Calculated properties

We ran r2SCAN+rVV10 on wurtzite AlN with Li on 4.17% of the cation sites and Ti on 8.33% of the cation sites (stress-free, one quasi-random Al42Ti4Li2N48 cell, single domain) (remark: this method missed its lab check) and found that its piezoelectric constant d33 is 6.9 pm/V, its piezoelectric constant d31 is -2.7 pm/V, its piezoelectric constant d15 is -2.4 pm/V and its piezoelectric constant d33,f of a clamped film (along c) is 5.05 pm/V.
When the reaction N-H* + MoO2(acac)2 → N-MoO2(acac)* + Hacac (MoO2(acac)2 = bis(acetylacetonato)dioxomolybdenum) on amorphous Si3N4 with 4.3 NH2 and 4.3 NH per nm² (2.33 nm² cell) is calculated with r2SCAN+rVV10 (remark: its edge-sharing tetrahedra may be unusually reactive; one patch of a glass that a learned potential made; the slab has a lower form), the length of the new Mo-N bond in the product is 1.94 Å.
When Hf(NMe2)4 adsorbed on chlorinated rutile TiO2(110), with 2.6 terminal Cl and 2.6 bridging Cl per nm² (non-dissociative adsorption, θ = 0.87 nm⁻²) is calculated with RPBE-D3//r2SCAN+rVV10 (remark: not checked against measurements; partly dissociated, with a bond stretched by over 18%; the gap nearly closes, so it's sensitive to the cell and method; depends on the slab's thickness; at best metastable, as a reacted form is lower in r2SCAN+rVV10), the adsorption energy (negative if bound) is -1.08 eV.
We ran DFT-r2SCAN on a P substitutional on C complexed with N in an interstitial position in 4H-silicon carbide (minimum-energy configuration at every charge state) (remark: the pair may not be bound; not checked against measurements) and found that its relaxation volume (charge +2, Fermi level at the valence band top) is 18.6 Å³, its relaxation volume (charge +2, Fermi level at the conduction band bottom) is 19.4 Å³, its slope of the formation energy with tensile biaxial strain in the (001) plane (charge +2, Fermi level at the valence band top) is -747 meV/%, its slope of the formation energy with tensile strain under uniaxial stress along [100] (charge +2, Fermi level at the valence band top, minimum over orientations) is -358 meV/% and its slope of the formation energy with tensile strain under uniaxial stress along [100] (charge +2, Fermi level at the valence band top, maximum over orientations) is -198 meV/%.
When gaseous MoCl4(NEtMe)⁺ (singlet, cation of: tetrachloro(ethylmethylamido)molybdenum) is calculated with PBE0-D3(BJ)//ωB97X-D3(BJ) (remark: the ion is at best metastable), the electronic energy of the triplet relative to the singlet is 0.42 eV.
We ran ωB97M-V//ωB97X-D3(BJ) on the reactant-side complex (gas-phase oxidative addition, RhCl3 + SiH4 → RhH(SiH3)Cl3) (in the singlet electronic state) (remark: not checked against measurements; a ground state's spin is unsure) and found that its enthalpy at 298 K relative to the separated reactants is -52.4 kJ/mol.
We ran harmonic transition-state theory on optB88-vdW//rev-vdW-DF2 on the surface reaction IrO(hfac)(ads) → IrO(ads) + hfac(ads) on Ir(211) (hfac: hexafluoroacetylacetonate) (remark: the same calculation in rev-vdW-DF2 missed its lab check on barriers; the saddle is mainly another motion than the bond's breaking) and found that its log10 of the forward rate constant in s⁻¹ (200 °C) is 7.3, its log10 of the forward rate constant in s⁻¹ (300 °C) is 8.3, its log10 of the forward rate constant in s⁻¹ (400 °C) is 9.0 and its log10 of the backward rate constant in s⁻¹ (300 °C, per site at unit coverages) is 2.6.
When the reaction MoF6 → MoF5* + F* at a full inhibitor layer of butylphosphonic acid (bound by BuPO3H2 + OH* → PC4H10O3* + H2O; 3.4 per nm²), less one molecule per cell, on amorphous SiO2 with 4.1 OH per nm² (1.45 nm² cell, gas at 10 Pa) is calculated with transition-state theory on optB88-vdW//r2SCAN+rVV10 (remark: not checked against measurements; an unconfirmed saddle; one patch of a glass that a learned potential made; the product can fall back, so it assumes a further step that takes 1 s; the slab has a lower form; with estimated vibrations), the log10 of the net rate per site in s⁻¹, ignoring competing reactions (250 °C) is -11.4, the log10 of the net rate per site in s⁻¹, ignoring competing reactions (400 °C) is -12.0 and the log10 of the net rate per site in s⁻¹, ignoring competing reactions (550 °C) is -12.4.